Simulation summary

cubic VCsN2 (No. 227), +1% [110] uniaxial strain, lateral dimensions fixed by HSE06 -> theoretical E_gap 1.2 eV
tetragonal Al4AgCo3 (No. 123), P = 1.5 GPa by HSE06 -> theoretical E_gap 0.0 eV
orthorhombic AgAu3La4 (No. 25) by HSEsol+SOC -> theoretical E_gap 0.0 eV
TiMoReS6 (P3m1), at 2 GPa by HISS -> theoretical E_gap 0.0 eV
monoclinic Co2Y4Mg3 (No. 10), uniaxially strained by -1.5% along [100] by LDA -> theoretical E_gap 0.0 eV
tetragonal GaNi2Co (No. 123) by LDA (VWN) -> theoretical E_gap 0.0 eV
tetragonal Al4CuIr3 (No. 139), ordered, space group I4/mmm, 50% unlike pairs by r2SCAN+SOC -> theoretical E_gap 0.0 eV
orthorhombic NiCo10Fe (No. 25), P = 20 GPa by LDA -> theoretical E_gap 0.0 eV
monoclinic YP5 (No. 11), +3% [100] uniaxial strain, lateral dimensions fixed by HSE06 -> theoretical E_gap 0.7 eV
tetragonal MnSrAs (No. 129), P = 4.5 GPa by HSEsol (remark: doubtful: it relaxed to a cell whose proportions differ from the given one's by over 8%) -> theoretical E_gap 0.0 eV
tetragonal ZnMg2O3 (No. 139), -0.5% biaxial strain parallel to (100) by HSE06@PBE -> theoretical E_gap 4.4 eV
cubic perovskite MgCsF3 by LDA -> theoretical E_gap 6.5 eV
orthorhombic CdCu2GeS2Te2 (No. 40), +1.6% biaxial strain parallel to (100) by vdW-DF2 -> theoretical E_gap 0.0 eV
triclinic C16H4Cl4N4 (No. 2), P = 1.5 GPa by HISS -> theoretical E_gap 2.4 eV
monoclinic Sc2O3 (No. 12), shear strain of +1.2% between the [001] and [010] directions by HSE06 -> theoretical E_gap 5.5 eV; vs measured: unstrained Sc2O3 (bixbyite, Ia-3): band gap 6.3 eV
InCuSc2O4 (P-6m2) by LAK -> theoretical E_gap 0.0 eV
NaTiSe4 (P21/c), +1% biaxial strain in the (010) plane by DSH -> theoretical E_gap 2.0 eV
Au, uniaxially strained by +1.2% along [110] by HSE06 -> theoretical E_gap 0.0 eV; vs measured: unstrained Au (Fm-3m): band gap 0 eV (a metal, no gap)
NaNbO3 (P4mm), +5.4% shear strain between [001] and [110] by RS-DDH -> theoretical E_gap 3.8 eV; vs measured: unstrained NaNbO3 (Pbcm): band gap 3.28 eV (approximate)
GaNb2C MAX phase by AM05 -> theoretical E_gap 0.0 eV
rhombohedral Ga2NP (No. 160), P = 8 GPa by sX-LDA -> theoretical E_gap 0.0 eV
tetragonal PtB (No. 139), shear strain of +5.4% between the [110] and [001] directions by HSE06 -> theoretical E_gap 0.0 eV
tetragonal Al2CoTi (No. 123) by LDA -> theoretical E_gap 0.0 eV
monoclinic Sb2STe2 (No. 8), P = 6 GPa by LDA (remark: doubtful: the gap is so narrow that the bands may be crossed or inverted) -> theoretical E_gap 0.0 eV